{"compound": "GeTeSe", "space_group": "I4₁/acd, #142", "method": "r2SCAN+rVV10", "atomic volume [Å^3/atom]": 30.9}
{"compound": "Ta₃InN₆", "space_group": "R3, #146", "method": "r²SCAN", "atomic volume [Å^3/atom]": 11.9}
{"compound": "Fe₄Mn₃CrTi₃Zr", "space_group": "Pm, #6", "method": "r²SCAN", "atomic volume [Å^3/atom]": 14.1}
{"compound": "C14 Laves phase NbFe2", "space_group": "P63/mmc", "method": "r2SCAN+rVV10", "atomic volume [Å^3/atom]": 13.6}
{"compound": "Sn₂OS₃", "space_group": "P6₃mc, #186", "method": "r2SCAN+rVV10", "atomic volume [Å^3/atom]": 20.0}
{"compound": "LaPd6Si3", "space_group": "P21/m", "method": "r²SCAN", "atomic volume [Å^3/atom]": 16.3}
{"compound": "CoFeTi₂Si", "space_group": "C2/m, #12", "method": "r²SCAN", "atomic volume [Å^3/atom]": 13.0}
{"compound": "NiAl₃O₈H₄", "space_group": "P1̄, #2", "method": "r2SCAN+U", "atomic volume [Å^3/atom]": 7.5}